First-principles data

Crystal	Space group	System	Theory	Remark	Result	experimental value
one Cd atom on a substrate-free GaS single layer with an isolated S vacancy in the uppermost S plane	-	-	rev-vdW-DF2 on r2SCAN+rVV10 geometries	the same calculation in r2SCAN+rVV10 missed its lab check; a lower state that displaces an atom of the sheet isn't counted	binding energy at the most stable site, relative to the free atom (positive = bound) 0.23 eV; lowest-energy-site energy with respect to an adatom on the pristine monolayer -0.11 eV	-
amorphous 4:1:1 indium-gallium-zinc oxide	-	O atom (bonded to 3 In and 1 Ga; 3.12 Å from the defect) at an O vacancy with one H 2.6 Å away (charge -1; as H on metal; the missing O was bonded to 3 In and 1 Zn; the metals nearest to the vacant site are Ga at 1.7 Å, In at 1.7 Å, In at 2.5 Å, In at 2.9 Å and Zn at 3.2 Å)	LAK on r2SCAN geometries	such values missed their lab check; a learned potential made the glass; metals trap two of the electrons, and in HSE06 such forms are almost never as stable as charge +1; the sign means little, as η is near 1	¹⁷O quadrupolar coupling constant C_Q -2.42 MHz	-
cyclo[CH(CH$_3$)CH$_2$CH$_2$CH$_2$CH$_2$]* → cyclo[C(CH$_3$)CH$_2$CH$_2$CH$_2$CH$_2$]* + H* on the Sc/Si-terminated ScSi(010) surface (axes c < a < b)	-	-	harmonic transition-state theory on RPBE//rev-vdW-DF2	-	log10 k$_b$ (s⁻¹ per site, unit coverages) at 300 °C 3.8; log10 of the reaction probability per incident gas molecule at 300 °C -17.5	-
(101)-oriented alpha-cristobalite SiO$_2$ with 4.9 Q3 Si-OH surface sites per nm²	-	band of the bend of OH bonded to Si (the highest in wavenumber of 3 such; one mode per cell) at the reacting site after the step O-H* + Si(nPr)(OMe)3 → O-Si(OMe)3* + C3H8, 1.6 nm² cell	r2SCAN+rVV10	such values missed their lab check in r2SCAN+rVV10; the product may have lower forms	harmonic vibrational wavenumber ν̃ 1049 cm^-1	-
interstitial H near the interface of Al2O3 on Si(001)	-	0.5 Å into the amorphous Al2O3 from interface 1, the upper (001) face of Si against Al2O3, bonded to 1 O at charge +1, bonded to 1 Al at charge -1, Fermi level at the VBM of Si, against H2 molecules	HISS	one site in one model; its rebonding leaves an atom further out short of a bond; not checked against measurements	E$_f$ (q = 0) 0.66 eV	-
gas-phase dissociative ionization e⁻ + Pd(OH)(Me-amd) → Pd(Me-amd) + OH⁺ + 2 e⁻	-	Me-amd: N,N'-dimethylacetamidinato	PBE0-D3(BJ)//ωB97X-D3(BJ)	not checked against measurements	thermodynamic threshold (T = 0 K) 15.86 eV	-
rhodium aluminide (RhAl)	Pm-3m, #221	vacancy-mediated migration of copper, on Al's site, paired with a vacancy of Al	PBEsol on r2SCAN geometries	not checked against measurements; activation energies built on it missed their lab check	activation energy for migration in three dimensions 2.39 eV; peak energy of the highest impurity–vacancy exchange step, measured from the most strongly bound impurity–vacancy pair 2.39 eV	-
SiH3SiHSiH3 adsorbed on Si-terminated CoSi2(111) precovered with 9.0 Cl per nm²	-	1.12 nm² cell	optB88-vdW//rev-vdW-DF2	the same calculation in rev-vdW-DF2 missed its lab check on clean surfaces; the layer rearranges into a higher form than its reference, and a lower one may exist; a bond is so stretched that an adsorbate may be little more than its pieces; an adsorbed state may be short-lived; may include a further rebuilding of the surface; the clean surface was searched harder than the layer	weakening of adsorption relative to the clean surface (positive if weaker) 2.36 eV	-
Mo(110) (clean surface)	-	O atom (in C11H10Co2O5; bonded to C, and to 3 Mo of the surface) of the adsorbed product of the step CCTBA → CO* + C11H10Co2O5* (CCTBA dissociates at its Co-C bond), coverage 0.89 per nm²	PBEsol ΔSCF on r2SCAN+rVV10 geometries	not checked against measurements; the product may have lower forms	ΔE$_B$(O 1s) + Φ(adsorbate-free surface), relative to gaseous Co2(CO)6(HC≡CtBu), O bonded to C -2.71 eV	-
HZO (HfZrO$_4$)	Pc, #7	(Si$_{\mathrm{Hf}}$–Ta$_{\mathrm{Hf}}$) defect complex, polar orthorhombic phase, Hf and Zr in alternate (001) planes, charge 0, spin 1/2, about C1 symmetry, nucleus: O with 1 Ta at 2.10 Å, 2 Zr at 2.15 to 2.20 Å and 1 Hf at 2.26 Å, 2.1 Å from the atom with the most spin	DFT-HSE06	this charge is never the stable one; the sign means little, as η is near 1	¹⁷O C$_Q$ 0.79 MHz; EFG asymmetry (V$_{xx}$ − V$_{yy}$)/V$_{zz}$ 0.91	-
gaseous SiCl2(NMe2)2	-	name: dichlorobis(dimethylamino)silane	G0W0@ωB97X-D3(BJ)//ωB97X-D3(BJ)	-	binding energy of occupied level 1, counted from the highest, with levels of like energy grouped 9.2 eV; binding energy of occupied level 2, counted from the highest, with levels of like energy grouped 11.4 eV; binding energy of occupied level 3, counted from the highest, with levels of like energy grouped 11.7 eV; binding energy of occupied level 4, counted from the highest, with levels of like energy grouped 12.1 eV; binding energy of occupied level 5, counted from the highest, with levels of like energy grouped 12.9 eV; binding energy of occupied level 6, counted from the highest, with levels of like energy grouped 13.4 eV	-
bimolecular gas-phase exchange BBr$_3$ + SiH$_2$Cl$_2$ → BHBr$_2$ + SiHBrCl$_2$	-	-	r2SCAN-D4//ωB97X-D3(BJ)	not checked against measurements	enthalpy of the singlet transition state relative to the separated reactants at 298 K 72.3 kJ/mol	-
cubic yttrium(III) oxide	-	interstitial lanthanum (La$_{\mathrm{i}}$) diffusion, path: the lowest for long-range travel, charge +3	DFT-HSE06	not checked against measurements	lowest principal value of the elastic dipole difference, saddle point minus orientation-averaged ground state (positive = expansive) 0.1 eV; middle principal value of the elastic dipole difference between the transition state and the orientational average of the ground state, positive for expansion 7.6 eV; maximum eigenvalue of the elastic dipole difference P$_{saddle}$ − ⟨P$_{gs}$⟩, with ⟨ ⟩ the average over orientations (positive = expansive) 12.0 eV	-
reaction Hf(CH3O)(MeCp)2(NH3)* → Hf(CH3OH)(MeCp)2(NH2)* on Hf/N-terminated HfN(100)	-	-	optB88-vdW//rev-vdW-DF2	the same calculation in rev-vdW-DF2 missed its lab check; the path's real top is probably higher; only an estimate, as no saddle converged	intrinsic activation energy of the surface step, from the adsorbed reactant 1.03 eV	-
Cl_O-doped α-Ga$_2$O$_3$ (R-3c) at 4.17% O-site occupancy (2.6×10^21 cm^-3)	-	periodic array of neutral dopants, at the undoped r2SCAN lattice, no spin-orbit coupling	HSE06 on r2SCAN geometries	this method missed its lab check	calculated ΔE$_g$ on doping (host-like band edges) -0.165 eV	-
amorphous 2:1:3 indium-gallium-zinc oxide	-	O atom (bonded to 1 In and 3 Zn; 3.95 Å from the defect) at an O vacancy holding two H (charge 0; as two H on metals; the missing O was bonded to 3 In and 1 Zn; nearest metals In at 2.0 Å, Zn at 2.3 Å, In at 2.5 Å, In at 2.5 Å and Zn at 2.6 Å)	HSE06 on r2SCAN geometries	such values missed their lab check; a learned potential made the glass	¹⁷O quadrupolar coupling constant C_Q -3.01 MHz	-
bilayer of WSiGeN4 (N-Ge-N-W-N-Si-N from the bottom) on WSiGeN4 (N-Si-N-W-N-Ge-N from the bottom) sliding from AbBcBbA BcCaCcB to AbBcBbA CaAbAaC stacking	-	sites lettered from the bottom, anions in capitals	r2SCAN+rVV10	not checked against measurements	lattice constant set equal to that of the freestanding monolayer 2.945 Å; magnitude of the electrostatic potential step across a lone WSiGeN$_4$ layer on this lattice 0.501 V; electrostatic potential step change (top − bottom, in vacuum) -183.8 mV; out-of-plane 2D switchable polarisation (magnitude of ΔP$_z$/2) 0.814 pC/m; interlayer BE 27.77 meV/Å²; sliding barrier ΔE 15.49 meV per unit cell	-
amorphous In-Ga oxide (In:Ga = 1:5)	-	O atom (bonded to 1 In and 2 Ga at 1.84 to 2.10 Å), defect-free, quenched sample 6	DFT-r2SCAN	such values missed their lab check; a learned potential made the glass	¹⁷O quadrupolar coupling constant C_Q 5.14 MHz; electric-field-gradient (EFG) asymmetry η 0.49	-
interstitial B in amorphous TiB$_2$	-	relaxed from the largest voids, mean over sites	DFT-r2SCAN	not checked against measurements; a learned potential made the glass; the glass settled further at some sites	heat of solution relative to bulk B -0.29 eV	-
transition state of the gas-phase reaction Mo((CH3)3CN)2(N(CH3)2)2 + SiH3OH → Mo((CH3)3CN)2(N(CH3)2)(OSiH3) + HN(CH3)2	-	singlet path; second reactant: a molecular model of a lone silanol, in its smallest model; surface modeled: silica	ωB97X-D3(BJ)	-	length of the Mo-N bond being cleaved 2.11 Å; bond order (Mayer) of the Mo–N bond undergoing cleavage 0.70; length of the H-O bond being cleaved 1.16 Å; bond order (Mayer) of the H–O bond undergoing cleavage 0.56; d(Mo–O) of the forming bond 2.55 Å; Mayer bond order of the forming Mo-O bond 0.36	-
stibnite (antimony(III) sulfide)	-	Sc$_{\mathrm{Sb}}$ center, on the 4c site with 5 S neighbours at a mean 2.70 Å	DFT-HSE06	less sure for a partly filled d or f shell	charge-state transition level (2+/0) referenced to the VBM 0.48 eV; charge-state transition level (2+/0) under the CBM 1.35 eV; charge-state transition level (0/2-) referenced to the VBM 1.47 eV; charge-state transition level (0/2-) under the CBM 0.36 eV	-
second TS of aqueous Si–O bond scission by the H$_3$PO$_4$/H$_3$O⁺ pair in Si(OSiH$_3$)$_3$-OSiH$_3$ (a molecular model of SiO$_2$)	-	3 further explicit waters, etchant at 1 mol/L, its parts already together, associative path; at this point: Si-O breaks	B3LYP-D4/C-PCM	-	d(Si–O) for the bond to the leaving group 2.206 Å; imag. freq. (abs. value) 87 cm^-1	-
Cu$_2$LaSi$_2$	I4/mmm, #139	-	DFT-r2SCAN	-	unit cell dimension a 4.1509 Å; c 9.8859 Å	a = 4.152, c = 9.932 Å (ThCr2Si2 type, powder, 300 K, X-ray diffraction)
the aqueous cleavage of the Mo-O bond of MoO2(OH)-OMoO2OH (a cluster model of MoO3) by HF2⁻	-	1 further explicit water, etchant at 1 mol/L, a path on which the metal first binds the new group	r2SCAN-D4/SMD//B3LYP-D4	this method missed its lab check; the change with temperature is unreliable; the metal has fewer neighbors than in many solids, so may react far more easily than its film; the metal may hold too few waters; with so few waters the barrier may be far off; ωB97M-V's barriers on metals are below measured ones; forms with a further bridge, which can be much lower, were left out	log10 of the Eyring rate constant per bond (s⁻¹) at 80 °C and 1 M etchant 9.3	-